Q: What does harmonic transition-state theory on rev-vdW-DF2 give for the reaction Mo(N(CH3)2)2* → Mo(CH3NCH2)(N(CH3)2)* + H* on Mo(110) (remark: this method missed its lab check on barriers)?
A: The log10(kf/s⁻¹) at 200 °C is 5.5, the log10(kf/s⁻¹) at 300 °C is 6.7, the log10(kf/s⁻¹) at 400 °C is 7.5 and the log10(k_rev/s⁻¹) at 300 °C, per site at unit coverages is -0.9.

Q: What does RPBE//r2SCAN+rVV10 give for the ligand transfer F* + BBr3 → Br* + BFBr2, which hands Br to a top Si atom (originally bonded to 3 O and 1 F) on crystalline SiO2 in the α-cristobalite form, (101) face, with 4.9 F atoms/nm² (cell area 1.63 nm²) (remark: r2SCAN+rVV10 missed its lab check on barriers)?
A: The barrier height measured from the adsorbed state is 1.54 eV, the transition-state energy relative to the separated reactants is 1.81 eV, the backward barrier from the adsorbed product state is 1.62 eV and the overall activation energy with desorption included, taken as the largest climb from any state to a later one is 1.81 eV.

Q: What does RPBE on rescaled rev-vdW-DF2 geometries give for the atomic H adsorbate on the Cu(111) slab (2.0 H atoms per nm², energetically preferred site) (remark: the same calculation in rev-vdW-DF2 missed its lab check on pure metals)?
A: The H binding energy on the surface relative to half a gas-phase H2 molecule (negative if exothermic) is -0.07 eV.

Q: What does transition-state theory on HSE06-D3(BJ)//r2SCAN+rVV10 give for the reaction HfCl4 → HfCl3* + Cl* at a full inhibitor layer of (dimethylamino)trimethylsilane (bound by SiMe3(NMe2) + H* → SiC3H9* + C2H7N; 3.4 per nm²), less one molecule per cell, on amorphous InGaZnO4 film surface with an areal OH density of 6.9/nm² (1.16 nm² surface unit cell, gas-phase pressure of 10 Pa) (remark: not checked against measurements; from a constrained structure, not a true saddle; one patch of a glass that a learned potential made; the product can fall back, so it assumes a further step that takes 1 s; the slab has a lower form; the top may be a constrained point on the way into the layer; with estimated vibrations)?
A: The log10 of the net turnover frequency in s⁻¹ at 150 °C, neglecting competing reactions is 4.1, the log10 of the net turnover frequency in s⁻¹ at 250 °C, neglecting competing reactions is 3.7 and the log10 of the net turnover frequency in s⁻¹ at 350 °C, neglecting competing reactions is 2.6.

Task: estimate the r2SCAN+rVV10//rev-vdW-DF2 result for SiH4* → SiH3* + H* on Rh(111) precovered with 9.9 Si/nm² (A = 1.01 nm²) (remark: the same calculation in rev-vdW-DF2 missed its lab check on clean surfaces' barriers; the slab's lower magnetic state isn't used).
Answer: activation energy from the adsorbed reactant 0.23 eV, Ea,rev (from separately adsorbed products) 1.58 eV and transition-state level on the energy profile, with the gas-phase reactant as zero -0.02 eV

Q: What does harmonic transition-state theory on rev-vdW-DF2 give for the reaction Ru(cymene)(chd)* → Ru(cyclo[CH2CHCHCHCHCH])(cymene)* + H* on Ru(0001) (chd: 1,3-cyclohexadiene, cymene: p-cymene) (remark: this method missed its lab check on barriers)?
A: The log10(kf/s⁻¹) at 200 °C is 5.8, the log10(kf/s⁻¹) at 300 °C is 7.2, the log10(kf/s⁻¹) at 400 °C is 8.1, the log10(k_rev/s⁻¹) at 300 °C, per site at unit coverages is -16.7 and the common logarithm of the reaction probability per molecule striking the surface from the gas at 300 °C is 0.0.

Task: estimate the transition-state theory on HSE06-D3(BJ)//r2SCAN+rVV10 result for the reaction N-H* + MoO2Cl2 → N-MoO2Cl* + HCl at a full inhibitor layer of butyltrihydroxysilane (bound by Si(nBu)(OH)3 + NH2* → SiC4H11O3* + NH3; 3.4 per nm²) on non-crystalline Si3N4 with 4.3 surface NH2 and 4.3 surface NH per square nanometer (1.16 nm² surface unit cell, gas-phase pressure of 10 Pa) (remark: not checked against measurements; an unconfirmed saddle; its edge-sharing tetrahedra may be unusually reactive; one patch of a glass that a learned potential made; the slab has a lower form; with estimated vibrations).
Answer: log10 of the first-order rate constant for reaction of the adsorbed species, in s⁻¹, at 400 °C -3.2

Q: What does r²SCAN give for C-doped monoclinic ZrO2 (P21/c) with 6.25% of cation sites substituted (0 GPa, Zr30C2O64 quasirandom supercell, single configuration)?
A: The one third of the trace of the static dielectric tensor at fixed strain is 18.9, the smallest principal value of εr^S (static) is 16.5, the intermediate principal static dielectric constant at constant strain is 19.7 and the highest principal static k value at fixed strain is 20.4.